First-principles data

Mn₃GaC [No. 166], Hg_{Ga}, 1 of 7 replaced by PBEsol -> substitution energy E_sub 1.41 eV
In₃Al₂P₃Sb₂ [No. 8], Si_{P} (site 3 of 3), 1 of 9 replaced by r²SCAN -> substitution energy E_sub 1.81 eV
MoNi₅ [No. 216], Fe_{Mo}, 1 of 4 replaced by HSE06 (remark: doubtful: it includes the strain energy of another functional's geometry) -> substitution energy E_sub -2.04 eV
Mo₅Sb₄ [No. 87], Si_{Sb}, 1 of 12 replaced by r²SCAN -> substitution energy E_sub -0.51 eV
Zr₂Pt₂GaBi [No. 122], Tl_{Ga}, 1 of 4 replaced by vdW-DF-C09 (remark: doubtful: it includes the strain energy of another functional's geometry) -> substitution energy E_sub 1.05 eV
NbS [No. 156], Mn_{Nb}, 1 of 18 replaced by MACE-MPA-0 (machine-learned potential) -> substitution energy E_sub 1.10 eV
cubic HfV₂O₇ [No. 205], Sc_{Hf}, 1 of 4 replaced by r2SCAN+rVV10 -> substitution energy E_sub 3.13 eV
Ga₃PAsSb [No. 156], Se_{P} (site 1 of 2), 1 of 8 replaced by PBEsol (remark: doubtful) -> substitution energy E_sub 0.04 eV
1T-PtSe₂, Pb_{Pt}, 1 of 9 replaced by r2SCAN+rVV10 (remark: doubtful: it includes the strain energy of another functional's geometry) -> substitution energy E_sub 1.07 eV
InCoSb [F-43m], Ni substituting for Co, 1 in 8 by r²SCAN -> substitution energy E_sub -0.80 eV
Zr₂CuP [No. 38], Ag_{Cu}, 1 of 7 replaced by MACE-MPA-0 (machine-learned potential) -> substitution energy E_sub 1.09 eV
Ge₃Si₁₁C₂ [No. 1], N_{C} (next to 4 Si), 1 of 4 replaced by LDA (remark: doubtful: it includes the strain energy of another functional's geometry) -> substitution energy E_sub -1.70 eV
orthorhombic SiAs₂, Al_{Si} (site 1 of 2), 1 of 16 replaced by LDA (remark: doubtful: it includes the strain energy of another functional's geometry) -> substitution energy E_sub -0.12 eV
SrAg4Zn [P3m1], Y substituting for Sr, 1 in 9 by MACE-MPA-0 (machine-learned potential) -> substitution energy E_sub 0.45 eV
YScAl₂N₄ [No. 10], Ti_{Sc}, 1 of 4 replaced by r²SCAN -> substitution energy E_sub 1.04 eV
In₃BiTe₄ [No. 59], Pb_{In} (site 2 of 2), 1 of 12 replaced by r²SCAN -> substitution energy E_sub -0.15 eV